Computed values

Formula; Case; Functional; Remark; Energy of the heaped or upright form less the flat-lying form [eV]
a 5-atom Zn cluster on Cu(100); unreacted with the surface; PBEsol; "the same calculation in r2SCAN+rVV10 missed its lab check; a larger cell may hold a lower, longer shape"; 0.63
Sb_2 cluster on a 1T-SnS2 monolayer; unreacted adsorbed state; r2SCAN+rVV10; this method missed its lab check; 0.01